With PBE+D3(BJ), we obtain for a nanosheet of monoclinic Ga4SSeTe2 in Cm (3 layers) an average nearest-neighbour interatomic distance of 2.481 Å, a thickness t measured between outermost atomic centres of 21.47 Å and an average interlayer spacing of 8.131 Å. With PBE, we obtain for tetragonal barium cobalt nickel arsenide BaCoNiAs2(1 0 0) surface in I-4m2 (4.0 Å film) an average nearest-neighbour interatomic distance of 2.459 Å, a distance between the top and bottom atomic planes of the slab of 3.165 Å and a minimum interatomic distance of 2.265 Å. With r2SCAN, we obtain for trigonal Al2As2GaP(11-20) surface in P3m1 (5.9 Å film) an average nearest-neighbour interatomic distance of 2.387 Å, a distance between the top and bottom atomic planes of the slab of 4.491 Å and a minimum interatomic distance of 2.316 Å. With PBEsol, we obtain for tetragonal lithium copper sulfide LiCuS(1 0 1) surface in P42/mmc (12.7 Å film) an average nearest-neighbour interatomic distance of 2.311 Å, a distance between the top and bottom atomic planes of the slab of 11.26 Å and a minimum interatomic distance of 2.215 Å. With PBEsol, we obtain for the (010) surface of Pb2O3 in Cmcm (16.6 Å film) an average nearest-neighbour interatomic distance of 2.226 Å, a distance between the top and bottom atomic planes of the slab of 15.77 Å and a minimum interatomic distance of 2.173 Å. With PBEsol, we obtain for the (001) surface of Cr2TiS4 in C2/m (15.8 Å film) an average nearest-neighbour interatomic distance of 2.326 Å, a distance between the top and bottom atomic planes of the slab of 13.30 Å and a minimum interatomic distance of 2.172 Å. With PBE, we obtain for the (001) surface of Nb4N5 in I4/m (8.6 Å film) an average nearest-neighbour interatomic distance of 2.063 Å, a distance between the top and bottom atomic planes of the slab of 6.866 Å and a minimum interatomic distance of 2.023 Å. Calculations on marcasite iron ditelluride(0 0 1) surface in Pnnm (11.5 Å film) with PBEsol (remark: doubtful) yield an average nearest-neighbour interatomic distance of 2.445 Å, a distance between the top and bottom atomic planes of the slab of 9.657 Å and a minimum interatomic distance of 2.374 Å. With PBE, we obtain for the (110) surface of rock-salt NaCl in Fm-3m (10.1 Å film) an average nearest-neighbour interatomic distance of 2.766 Å, a distance between the top and bottom atomic planes of the slab of 8.062 Å and a minimum interatomic distance of 2.714 Å. Calculations on the (0001) surface of α-quartz GeO2 in P3221 (9.5 Å film) with PBEsol yield an average nearest-neighbour interatomic distance of 1.760 Å, a distance between the top and bottom atomic planes of the slab of 7.151 Å and a minimum interatomic distance of 1.752 Å. With LDA, we obtain for δ-tungsten mononitride(11-20) surface in P-6m2 (4.3 Å film) an average nearest-neighbour interatomic distance of 2.072 Å, a distance between the top and bottom atomic planes of the slab of 2.644 Å and a minimum interatomic distance of 2.047 Å. Calculations on hcp cobalt metal(0001) surface (7.9 Å film) with PBEsol yield an average nearest-neighbour interatomic distance of 2.387 Å, a distance between the top and bottom atomic planes of the slab of 5.882 Å and a minimum interatomic distance of 2.387 Å. With PBE, we obtain for C40 tantalum disilicide(0001) surface in P6422 (4.4 Å film) an average nearest-neighbour interatomic distance of 2.574 Å, a distance between the top and bottom atomic planes of the slab of 2.404 Å and a minimum interatomic distance of 2.574 Å. With r2SCAN, we obtain for cubic molybdenum ruthenium silicide MoRuSi(1 1 0) surface in F-43m (8.1 Å film) an average nearest-neighbour interatomic distance of 2.422 Å, a distance between the top and bottom atomic planes of the slab of 6.048 Å and a minimum interatomic distance of 2.390 Å. Calculations on orthorhombic Ag-Cu-Sn compound Ag2CuSn(1 0 0) surface in Pmn21 (6.9 Å film) with PBEsol yield an average nearest-neighbour interatomic distance of 2.787 Å, a distance between the top and bottom atomic planes of the slab of 4.944 Å and a minimum interatomic distance of 2.731 Å. Calculations on orthorhombic titanium vanadium germanide TiVGe4(1 1 0) surface in F222 (8.5 Å film) with PBEsol yield an average nearest-neighbour interatomic distance of 2.522 Å, a distance between the top and bottom atomic planes of the slab of 7.644 Å and a minimum interatomic distance of 2.482 Å. Calculations on tetragonal Ti-Ni-Cu compound TiNiCu(1 1 0) surface in I4mm (4.4 Å film) with PBE yield an average nearest-neighbour interatomic distance of 2.390 Å, a distance between the top and bottom atomic planes of the slab of 2.210 Å and a minimum interatomic distance of 2.351 Å. With PBE+D3(BJ), we obtain for a nanosheet of rhombohedral tantalum(IV) telluride (TaTe2) in R-3m (2 layers) an average nearest-neighbour interatomic distance of 2.790 Å, a thickness t measured between outermost atomic centres of 10.57 Å and an average interlayer spacing of 6.861 Å. With PBEsol, we obtain for monoclinic scandium copper aluminum oxide ScCu2AlO4(0 1 0) surface in C2/m (7.6 Å film) an average nearest-neighbour interatomic distance of 1.851 Å, a distance between the top and bottom atomic planes of the slab of 6.244 Å and a minimum interatomic distance of 1.746 Å. With PBEsol, we obtain for the (1 1 0) surface plane of cubic aluminium antimonide (AlSb) in F-43m (6.5 Å film) an average nearest-neighbour interatomic distance of 2.661 Å, a distance between the top and bottom atomic planes of the slab of 4.867 Å and a minimum interatomic distance of 2.649 Å. With PBE+D3(BJ), we obtain for a nanosheet of monoclinic In2S3Sb2Te3 in Cm (1 layer) an average nearest-neighbour interatomic distance of 2.720 Å, a thickness t measured between outermost atomic centres of 6.771 Å, a lattice parameter a of 4.019 Å and a b lattice parameter of 7.064 Å. Calculations on monoclinic ClNOs2P2(0 1 0) surface in Pc (16.8 Å film) with LDA yield an average nearest-neighbour interatomic distance of 2.062 Å, a distance between the top and bottom atomic planes of the slab of 17.46 Å and a minimum interatomic distance of 1.699 Å. Calculations on hexagonal strontium platinum arsenide SrPtAs(11-20) surface in P63/mmc (10.7 Å film) with PBE yield an average nearest-neighbour interatomic distance of 2.685 Å, a distance between the top and bottom atomic planes of the slab of 9.021 Å and a minimum interatomic distance of 2.396 Å. Calculations on a nanosheet of triclinic AgF6Si in P-1 (2 layers) with PBE+D3(BJ) yield an average nearest-neighbour interatomic distance of 1.760 Å, a thickness t measured between outermost atomic centres of 6.838 Å and an average interlayer spacing of 4.030 Å.